Calculated properties

Formula & Case & Method & Remark & Result \\
\hline
elementary step CH$_{3}$C(O)O* + O* → CH$_{2}$C(O)O* + OH* on Ir(100) & - & rev-vdW-DF2 & not checked against measurements & reaction energy (each species adsorbed separately) -0.11 eV \\
interstitial O near the interface of Al2O3 on As-terminated In0.5Ga0.5As(001) & 3.1 Å into the In0.5Ga0.5As from interface 1, the upper As-terminated (001) face of In0.5Ga0.5As against Al2O3, bonded to 1 As + 1 Ga at charge 0, bonded to 1 Al + 1 Ga at charge -2 & HSE06 & one site in one model; one charge is only metastable; its depth differs with its charge; this method missed its lab check & transition level above valence band of In0.5Ga0.5As (0/-2) 0.62 eV; transition level below conduction band of In0.5Ga0.5As (0/-2) -0.10 eV; transition level above valence band of amorphous Al2O3 (0/-2) 4.69 eV; transition level below conduction band of amorphous Al2O3 (0/-2) 0.75 eV \\
a-SiO_x with x = 1.75 (simulation cell: Si$_{40}$O$_{70}$) & reaction Si-Si + H2 → Si-H + H-Si of one molecule with one Si-Si bond, at one 2.33 Å bond picked for a low transition state and as typical, with the attacked Si bonded to 3 O and 1 Si, and the leaving Si to 2 O and 2 Si at angles of 103°, 113° and 114° to the bond, with the molecule beside it, before it reacts & r2SCAN+rVV10 & the glass is a bond-switching model & Bader charge of the attacked Si 2.31 e; Bader charge of the leaving Si 1.90 e; Bader charge of the molecule's attacking H 0.00 e; Bader charge of the transferred H 0.00 e \\
bare Cu(111) & Al atom (in AlCl2; bonded to 2 Cl, and to 3 Cu of the surface) of the adsorbed product of the step AlCl3 → AlCl2* + Cl*, coverage 1.14 per nm² & RPBE ΔSCF on r2SCAN+rVV10 geometries & its lab check passed, but had no case like this; its calibration, in a metal, may not carry over; the product may have lower forms & core-level Al 2p3/2 binding energy (from the Fermi level, calibrated to one measured line) 73.55 eV \\